Simulation summary

Calculations on the ligand transfer F* + Al(CH3)3 → CH3* + AlF(CH3)2, which hands CH3 to the added Zn atom (originally bonded to 5 F) on ZnF2(110) + 1 ZnF2 unit (1.65 nm² cell) with rev-vdW-DF2//r²SCAN+rVV10 (remark: r2SCAN+rVV10 missed its lab check on barriers; a surface atom is also pulled from its site; no saddle was found; the barrier from the intact adsorbed state is unknown) yield an overall barrier (largest rise from any state to a later one, desorption included) of 1.73 eV.